step in which adsorbed RhCl(CO)2 and adsorbed H react to give adsorbed Rh(CO)2 and adsorbed HCl on Rh(111); harmonic transition-state theory on rev-vdW-DF2 (remark: this method missed its lab check on barriers; no saddle, and the path may rise further); log10 of the forward rate constant in s⁻¹ (200 °C, per site at unit coverages) -2.5; log10 of the forward rate constant in s⁻¹ (300 °C, per site at unit coverages) 0.7; log10 of the forward rate constant in s⁻¹ (400 °C, per site at unit coverages) 2.9; log10 of the backward rate constant in s⁻¹ (300 °C, per site at unit coverages) 10.6
reaction Al(N(CH3)2)I* → AlI* + N(CH3)2* on Al-terminated θ-CuAl2(001); harmonic transition-state theory on rev-vdW-DF2 (remark: this method missed its lab check on barriers); log10 of the forward rate constant in s⁻¹ (200 °C) 4.2; log10 of the forward rate constant in s⁻¹ (300 °C) 5.9; log10 of the forward rate constant in s⁻¹ (400 °C) 7.1; log10 of the backward rate constant in s⁻¹ (300 °C, per site at unit coverages) 9.8
the reaction Al(N(CH3)2)3Cl* → Al(N(CH3)2)2Cl* + N(CH3)2* on Al-terminated RuAl(100); harmonic transition-state theory on optB88-vdW//rev-vdW-DF2 (remark: the same calculation in rev-vdW-DF2 missed its lab check on barriers); log10 of the forward rate constant in s⁻¹ (200 °C) 6.7; log10 of the forward rate constant in s⁻¹ (300 °C) 7.8; log10 of the forward rate constant in s⁻¹ (400 °C) 8.5; log10 of the backward rate constant in s⁻¹ (300 °C, per site at unit coverages) 6.2
reaction Rh(CH2CHCH2)(CO)* → Rh(CO)* + CH2CHCH2* on Si-terminated MnP-type RhSi(011) (axes b < a < c); harmonic transition-state theory on rev-vdW-DF2 (remark: this method missed its lab check on barriers; only an estimate, as no saddle converged); log10 of the forward rate constant in s⁻¹ (200 °C) 7.6; log10 of the forward rate constant in s⁻¹ (300 °C) 8.5; log10 of the forward rate constant in s⁻¹ (400 °C) 9.2; log10 of the backward rate constant in s⁻¹ (300 °C, per site at unit coverages) 11.2